We ran DFT (r2SCAN) on Ca2AuGa (010) [#38] (8.2 Å thick layer) and found that its mean distance to the nearest neighbour is 2.809 Å, its distance between the film's outermost nuclei is 6.299 Å and its shortest distance between two atoms is 2.512 Å. When the (110) surface of CoNi4 [I4/m] (7.8 Å film) is calculated with DFT (r2SCAN), the mean distance to the nearest neighbour is 2.378 Å, the distance between the film's outermost nuclei is 6.784 Å and the shortest distance between two atoms is 2.352 Å. We ran DFT (r2SCAN) on SrCaAuAl (110) [#38] (6.2 Å thick layer) and found that its mean distance to the nearest neighbour is 2.833 Å, its distance between the film's outermost nuclei is 4.910 Å and its shortest distance between two atoms is 2.503 Å. When PoSe3 (001) [#229] (17.6 Å thick layer) is calculated with DFT (r2SCAN) (remark: doubtful: the k-mesh, or the interpolation on it, may be too coarse), the mean distance to the nearest neighbour is 2.866 Å, the distance between the film's outermost nuclei is 16.25 Å and the shortest distance between two atoms is 2.662 Å. When Rh5Ni (110) [#123] (3.8 Å thick layer) is calculated with DFT (r2SCAN), the mean distance to the nearest neighbour is 2.504 Å, the distance between the film's outermost nuclei is 1.770 Å and the shortest distance between two atoms is 2.439 Å. We ran hybrid DFT (HSE06) on AgPS (100) [#62] (17.7 Å thick layer) and found that its mean distance to the nearest neighbour is 2.189 Å, its distance between the film's outermost nuclei is 15.93 Å and its shortest distance between two atoms is 2.060 Å. We ran DFT (r2SCAN) on Pd7InSb2As2 (100) [#12] (8.1 Å thick layer) and found that its mean distance to the nearest neighbour is 2.537 Å, its distance between the film's outermost nuclei is 7.577 Å and its shortest distance between two atoms is 2.400 Å. We ran DFT-PBEsol on BaInGa2Ge (100) [#5] (9.7 Å thick layer) and found that its mean distance to the nearest neighbour is 2.777 Å, its distance between the film's outermost nuclei is 7.917 Å and its shortest distance between two atoms is 2.530 Å. When TiVO4 (110) [#51] (5.3 Å thick layer) is calculated with DFT-PBEsol, the mean distance to the nearest neighbour is 1.776 Å, the distance between the film's outermost nuclei is 4.497 Å and the shortest distance between two atoms is 1.693 Å. We ran hybrid DFT (HSE06) on Ag5F4Br (100) [#87] (3.9 Å thick layer) and found that its mean distance to the nearest neighbour is 2.318 Å, its distance between the film's outermost nuclei is 3.325 Å and its shortest distance between two atoms is 2.206 Å. When zircon-type YbVO4 (110) (9.9 Å thick layer) is calculated with DFT-PBEsol, the mean distance to the nearest neighbour is 1.792 Å, the distance between the film's outermost nuclei is 9.447 Å and the shortest distance between two atoms is 1.695 Å. When CuNb2O6 (100) [#2] (14.6 Å thick layer) is calculated with hybrid DFT (HSE06) (remark: not the ground state), the mean distance to the nearest neighbour is 1.849 Å, the distance between the film's outermost nuclei is 13.05 Å and the shortest distance between two atoms is 1.771 Å.